## KLiTa2O6 in Pmm2
GGA-PBE results
volume: 12.9 Å³/atom

## ZnAl in Fd-3m
rSCAN results
volume: 15.9 Å³/atom

## Zr2GeSiO8 in I-4, under biaxial strain of -1% in the (100) plane
PET-OMat-S+D3(BJ) (machine-learned potential) results
volume: 10.1 Å³/atom

## RuCoAl2 in P4/mmm
MACE-MPA-0 (machine-learned potential) results
volume: 12.7 Å³/atom